reaction RhCp(CO)2* → Rh(CO)2* + (Cp)* on Rh(211) precovered with 7.9 O per nm², 1.78 nm² cell
functional: harmonic transition-state theory on RPBE//rev-vdW-DF2
remark: the layer rearranges into a higher form than its reference, and a lower one may exist; an adsorbate's ring lies on the surface, and has nearly left its metal; may be too fast, as any rise to the separated fragments isn't counted; the reactant is unbound in this method, so this means little
log10 of the rate constant of the forward reaction in s⁻¹ at 200 °C: 5.3
log10 of the rate constant of the forward reaction in s⁻¹ at 300 °C: 6.7
log10 of the rate constant of the forward reaction in s⁻¹ at 400 °C: 7.7

HCHO* → HCO* + H* on Mo(110) already carrying 10.7 × 10¹⁴ O adatoms/cm², 1.12 nm² cell
functional: harmonic transition-state theory on optB88-vdW//rev-vdW-DF2
remark: the same calculation in rev-vdW-DF2 missed its lab check on clean surfaces' barriers; the layer has a lower arrangement that the search missed
log10 of the rate constant of the forward reaction in s⁻¹ at 200 °C: 5.0
log10 of the rate constant of the forward reaction in s⁻¹ at 300 °C: 6.4
log10 of the rate constant of the forward reaction in s⁻¹ at 400 °C: 7.5